Computed values

transition-state theory on ωB97M-V//r²SCAN+rVV10 run on non-crystalline HfO2 with 6.7 surface OH groups per square nanometer, reaction O-H* + Hf(NMe2)4 → O-Hf(NMe2)3* + HNMe2 (Hf(NMe2)4 = tetrakis(dimethylamido)hafnium) at a full inhibitor layer of butanoic acid (bound by nPrCOOH + OH* → C4H7O2* + H2O; 5.0 per nm²), less one molecule per cell,, A = 1.19 nm², P = 10 Pa (remark: not checked against measurements; a surface atom is drawn up, over an unknown barrier; an unconfirmed saddle; one patch of a glass that a learned potential made; the top may be a constrained point on the way into the layer; with estimated vibrations) finished: log10 of the net rate per site in s⁻¹ at 150 °C, for this reaction in the absence of competing ones = -9.5, log10 of the net rate per site in s⁻¹ at 250 °C, for this reaction in the absence of competing ones = -8.9, log10 of the net rate per site in s⁻¹ at 350 °C, for this reaction in the absence of competing ones = -8.4
transition-state theory on optB88-vdW//r²SCAN+rVV10 run on bare copper(111), bis(cyclopentadienyl)nickel adsorbed on a full inhibitor layer of aniline (bound by aniline → C6H6N* + ½ H2; 5.4 per nm²), 1.48 nm² surface unit cell (remark: not checked against measurements; with estimated vibrations) finished: log10 of the molecular desorption rate constant in s⁻¹ at 150 °C = 11.6, log10 of the molecular desorption rate constant in s⁻¹ at 250 °C = 12.6